Simulation summary

Compound  Case  Theory  Remark  Transition level above valence band of 4H-SiC (+2/+1) [eV]  Transition level below conduction band of 4H-SiC (+2/+1) [eV]  Transition level above valence band of amorphous SiO2 (+2/+1) [eV]  Transition level below conduction band of amorphous SiO2 (+2/+1) [eV]
Si_C near the interface of SiO2 with the polar (0001) and (000-1) faces of 4H-SiC  distance 5.8 Å into the 4H-SiC layer from interface 2, 4H-SiC C-face (000-1) / SiO2, site with 4 bonds to Si  HSE  one site in one model; one charge is only metastable; this method missed its lab check  -0.24  3.38  2.20  5.27